First-principles data

TPSS gives TaCa2ScO6 [Fm-3m, cubic] (constrained to the ScPb2TaO6 lattice) (remark: doubtful) a hole eff. mass (directional harmonic avg.) of 1.311 m₀.

GGA-PBEsol predicts that BiOsBa2O6 [R-3, rhombohedral] (remark: doubtful: the gap is so narrow that the bands may be inverted) has a hole eff. mass (directional harmonic avg.) of 1.826 m₀.

r2SCAN+D3(BJ) predicts that C6H6N2O4S [Cc, monoclinic] (remark: doubtful) has a hole eff. mass (directional harmonic avg.) of 2.870 m₀.

vdW-DF-cx predicts that W3Se3S2Te [Cm, monoclinic] (+6.75% [100]/[010] shear strain) has a hole eff. mass (directional harmonic avg.) of 0.866 m₀.